Simulation summary

| formula | case | functional | remark | ΔHr at 298 K [eV] |
|---|---|---|---|---|
| the reaction TiBr4(g) + 4 SiH4(g) → TiSi2(s) + 2 SiBr2(g) + 8 H2(g) | - | ωB97M(2) with measured sublimation enthalpies and rev-vdW-DF2's formation energy of the solid | the same calculation in ωB97M-V missed its lab check | 2.24 |
| reaction Ru(cymene)(tmm)(g) + 38 O3(g) → Ru(s) + 14 CO2(g) + 38 O2(g) + 10 H2O(g) | cymene: p-cymene, tmm: trimethylenemethane | ωB97M(2) with measured sublimation enthalpies | the same calculation in ωB97M-V missed its lab check | -152.28 |
| reaction Mo((CH3)3CN)2(N(CH3)2)2(g) + 6 H2O2(g) → Mo(s) + 12 CO(g) + 21 H2(g) + 2 N2(g) | - | ωB97M-V with measured sublimation enthalpies | this method missed its lab check | -3.94 |
| reaction RhCp(CO)2(g) + 23/12 O2(g) → Rh(s) + 2/3 CpH(g) + 5/3 CO2(g) + 2 CO(g) + 1/2 H2O(g) | - | ωB97M(2) with measured sublimation enthalpies | the same calculation in ωB97M-V missed its lab check | -7.35 |
| the reaction Ni(CH2CHCH2)Cp(g) + SiH3CH3(g) → NiSi(s) + CpH(g) + CH3CHCH2(g) + 1/2 H2(g) + CH3(g) | - | ωB97M(2) with measured sublimation enthalpies and rev-vdW-DF2's formation energy of the solid | the same calculation in ωB97M-V missed its lab check | 1.38 |
| reaction NiCp2(g) + 3 SiH2I2(g) → NiSi2(s) + SiI2(g) + 5 C2H2(g) + 2 H2(g) + 2 HI(g) + 2 I(g) | - | CCSD(T) with measured sublimation enthalpies and rev-vdW-DF2's formation energy of the solid | - | 13.61 |
| reaction Ta(CH3)3Cl2(g) + 3/2 Si2H6(g) → TaSi2(s) + SiCl2(g) + 3 H2(g) + 3 CH4(g) | - | ωB97M-V with measured sublimation enthalpies and rev-vdW-DF2's formation energy of the solid | this method missed its lab check | -3.26 |
| reaction Ir(C2H4)2Cp(g) + 6 chd(g) → Ir(s) + 7 C6H6(g) + 7/2 H2(g) + 3 CH4(g) | chd: 1,3-cyclohexadiene | ωB97M(2) with measured sublimation enthalpies | the same calculation in ωB97M-V missed its lab check | -4.73 |
| reaction RhF6(g) + 5 SiH2I2(g) → RhSi(s) + 3/2 SiF4(g) + 5/2 SiI4(g) + 5 H2(g) | - | ωB97M(2) with measured sublimation enthalpies and rev-vdW-DF2's formation energy of the solid | the same calculation in ωB97M-V missed its lab check | -19.48 |
| reaction RhCp(CO)2(g) + 2 Al(CH3)3(g) → RhAl(s) + AlCp(g) + 2/3 CH2CHCCH(g) + 2 CO(g) + H2(g) + 10/3 CH4(g) | - | ωB97M(2) with measured sublimation enthalpies and rev-vdW-DF2's formation energy of the solid | the same calculation in ωB97M-V missed its lab check | 0.25 |
| reaction 2 Ni(iPr-dad)2(g) + 1/2 Si2Cl6(g) → Ni2Si(s) + 2 iPr-dad(g) + 2 CH3CHCH2(g) + 2 CH2CCH2(g) + 4 HCN(g) + 5/2 H2(g) + 3 HCl(g) | iPr-dad: 1,4-diisopropyl-1,4-diazabutadiene | ωB97M-V with measured sublimation enthalpies and rev-vdW-DF2's formation energy of the solid | this method missed its lab check | 10.47 |
| reaction 2 PtCl2(CO)2(g) + 2 SiH2I2(g) → Pt2Si(s) + SiCl4(g) + 4 CO(g) + 2 H2(g) + 2 I2(g) | - | ωB97M(2) with measured sublimation enthalpies and rev-vdW-DF2's formation energy of the solid | the same calculation in ωB97M-V missed its lab check | -1.58 |